DFT results

r²SCAN gives Cs₂KMg₂F₇ (I4/mmm, tetragonal) a nearest-neighbour Mg–F distance of 1.96 Å, a nearest-neighbour K–F distance of 2.83 Å and a nearest-neighbour Cs–F distance of 2.91 Å.
r²SCAN gives Zr₂Ir₁₂Si₇ (P3̄, trigonal) a nearest-neighbour Ir–Si distance of 2.32 Å and a nearest-neighbour Zr–Si distance of 3.01 Å.
r2SCAN+U gives MgMnSiO5 (P-1) a nearest-neighbour Si–O distance of 1.63 Å, a nearest-neighbour Mn–O distance of 1.83 Å and a nearest-neighbour Mg–O distance of 1.98 Å.
r2SCAN+U gives Zn₂CrWO₆ (P2₁/c, monoclinic) a nearest-neighbour W–O distance of 1.94 Å, a nearest-neighbour Cr–O distance of 1.99 Å and a nearest-neighbour Zn–O distance of 1.99 Å.
r²SCAN predicts that YZrNi₈B₂ (P6/mmm, hexagonal) has a nearest-neighbour Ni–B distance of 2.01 Å, a minimum Ni–Ni interatomic distance of 2.44 Å, a nearest-neighbour Y–Ni distance of 2.81 Å and a nearest-neighbour Zr–B distance of 2.81 Å.
r²SCAN predicts that Fe₂Pd₃Au (P4/mmm, tetragonal) has a nearest-neighbour Fe–Pd distance of 2.63 Å and a minimum Au–Au interatomic distance of 2.76 Å.
r²SCAN gives Ba₂PN₃ (Cmcm, orthorhombic) a nearest-neighbour P–N distance of 1.62 Å and a nearest-neighbour Ba–N distance of 2.74 Å.
r2SCAN+U predicts that TlSr₃NiO₆ (C2/c, monoclinic) has a nearest-neighbour Ni–O distance of 1.92 Å, a nearest-neighbour Tl–O distance of 2.21 Å and a nearest-neighbour Sr–O distance of 2.52 Å.
r²SCAN predicts that SrCuAlS₃ (P2₁/m, monoclinic) has a nearest-neighbour Cu–S distance of 2.30 Å, a nearest-neighbour Al–S distance of 2.38 Å and a nearest-neighbour Sr–S distance of 3.00 Å.
r²SCAN predicts that ScIrSi (Pnma) has a nearest-neighbour Ir–Si distance of 2.43 Å and a nearest-neighbour Sc–Si distance of 2.79 Å.
r2SCAN+U predicts that Na₃Ca₂MoO₆ (C2/m, monoclinic) has a nearest-neighbour Mo–O distance of 1.93 Å, a nearest-neighbour Ca–O distance of 2.31 Å and a nearest-neighbour Na–O distance of 2.36 Å.
r²SCAN predicts that TiNb₃Mo (Cm, monoclinic) has a nearest-neighbour Nb–Mo distance of 2.74 Å, a nearest-neighbour Ti–Mo distance of 2.75 Å and a minimum Nb–Nb interatomic distance of 2.78 Å.